Computed values

Q: What does DFT (PBEsol) give for Cu4NbZn (F-43m) (on the lattice of MgNbCu4)?
A: The minimum optical phonon frequency ω_min at the Γ point (imaginary modes negative) is 69.77 cm^-1.